DFT results

| crystal | case | functional | remark | result |
|---|---|---|---|---|
| amorphous In-Ga-Zn oxide (In:Ga:Zn = 1:3:6) | O atom (bonded to 1 In, 1 Ga and 1 Zn; 3.05 Å from the defect) at an O vacancy with one H 2.9 Å away (charge -1; as H on metal; the missing O was bonded to 1 Ga and 3 Zn; the metals nearest to the vacant site are Zn at 1.7 Å, Ga at 1.7 Å, Zn at 1.7 Å, Zn at 2.6 Å and Zn at 2.9 Å) | LAK on r2SCAN geometries | such values missed their lab check; a learned potential made the glass; metals trap two of the electrons, and in HSE06 such forms are almost never as stable as charge +1 | ¹⁷O NMR quadrupolar coupling parameter C_Q 5.50 MHz |
| amorphous-phase InGaZnO4 | O atom (bonded to 1 Ga and 2 Zn; 2.67 Å from the defect) at an O vacancy (charge +2; the missing O was bonded to 4 Zn; nearest metals Zn at 2.3 Å, Zn at 2.4 Å, Zn at 2.4 Å, Zn at 3.3 Å and Zn at 3.4 Å) | r2SCAN meta-GGA | such values missed their lab check; a learned potential made the glass | ¹⁷O NMR quadrupolar coupling parameter C_Q 5.41 MHz; quadrupolar asymmetry 0.86 |
| amorphous In-Ga-Zn-O (In:Ga:Zn = 3:1:2) | O atom (bonded to 3 In and 1 Zn; 2.89 Å from the defect) at an O vacancy (charge 0; the missing O was bonded to 3 In and 1 Ga; nearest metals In at 1.5 Å, Ga at 1.8 Å, In at 2.3 Å, In at 2.4 Å and Zn at 3.0 Å) | r2SCAN meta-GGA | such values missed their lab check; a learned potential made the glass; it may ionize in a larger cell | ¹⁷O NMR quadrupolar coupling parameter C_Q -3.38 MHz; quadrupolar asymmetry 0.40 |
| non-crystalline In-Zn oxide of metal composition In:Zn = 1:5 | O atom (bonded to 4 Zn at 1.93 to 2.49 Å), defect-free, quenched sample 3 | r2SCAN meta-GGA | such values missed their lab check; a learned potential made the glass | ¹⁷O NMR quadrupolar coupling parameter C_Q 3.43 MHz; quadrupolar asymmetry 0.29 |
| amorphous In-Ga-Zn-O (In:Ga:Zn = 10:1:1) | O atom (bonded to 3 In at 2.07 to 2.31 Å), defect-free, quenched sample 7 | r2SCAN meta-GGA | such values missed their lab check; a learned potential made the glass | ¹⁷O NMR quadrupolar coupling parameter C_Q 4.57 MHz; quadrupolar asymmetry 0.02 |
| amorphous In-Ga-Zn-O (In:Ga:Zn = 2:1:3) | O atom (bonded to 2 In, 1 Ga and 1 Zn; 3.90 Å from the defect) at interstitial H (charge -1; as H on metal; nearest metals Ga at 1.6 Å, In at 2.1 Å, In at 2.9 Å, Zn at 3.4 Å and Ga at 3.7 Å) | LAK on r2SCAN geometries | such values missed their lab check; a learned potential made the glass; usually not the lowest form at this charge; includes a lasting rearrangement of the glass; the sign means little, as η is near 1 | ¹⁷O NMR quadrupolar coupling parameter C_Q 2.14 MHz |
| amorphous In-Ga-Zn oxide (In:Ga:Zn = 3:1:1) | O atom (bonded to 2 In; to 3 In without the defect; 1.92 Å from the defect) at an O vacancy with one H 3.6 Å away (charge -1; as H on metal; the missing O was bonded to 3 In; the metals nearest to the vacant site are Ga at 1.7 Å, In at 1.7 Å, In at 2.3 Å, In at 3.1 Å and In at 3.1 Å) | r2SCAN meta-GGA | such values missed their lab check; a learned potential made the glass; it may ionize in a larger cell; metals trap two of the electrons, and in HSE06 such forms are almost never as stable as charge +1 | ¹⁷O NMR quadrupolar coupling parameter C_Q 4.72 MHz; quadrupolar asymmetry 0.77 |
| amorphous-phase Ga2O3 | O atom (bonded to 3 Ga; 3.56 Å from the defect) at interstitial H (charge +1; as a hydroxyl; nearest metals Ga at 2.4 Å, Ga at 2.4 Å, Ga at 2.6 Å, Ga at 2.7 Å and Ga at 3.4 Å) | r2SCAN meta-GGA | such values missed their lab check; a learned potential made the glass | ¹⁷O NMR quadrupolar coupling parameter C_Q -5.31 MHz; quadrupolar asymmetry 0.84 |